Formula & Case & Theory & Remark & Result \\
\hline
isolated Kr⁰–Bi⁰ atom pair & zero of energy at infinitely separated atoms, lowest electronic state obtained & scalar-relativistic PBE0 & not checked against measurements; lacks spin-orbit coupling, which matters here & interatomic potential energy U(r) at r = 3 Å 0.538 eV; interatomic potential energy U(r) at r = 3.25 Å 0.249 eV; interatomic potential energy U(r) at r = 3.5 Å 0.111 eV; interatomic potential energy U(r) at r = 3.75 Å 0.045 eV \\
isolated Be⁰–Kr⁰ atom pair & zero of energy at infinitely separated atoms, lowest electronic state obtained & scalar-relativistic CCSD(T) & not checked against measurements & interatomic potential energy U(r) at r = 0.35 Å 902.1 eV; interatomic potential energy U(r) at r = 0.4 Å 655.6 eV; interatomic potential energy U(r) at r = 0.45 Å 480.6 eV; interatomic potential energy U(r) at r = 0.5 Å 358.2 eV; interatomic potential energy U(r) at r = 0.6 Å 211.3 eV; interatomic potential energy U(r) at r = 0.7 Å 134.3 eV \\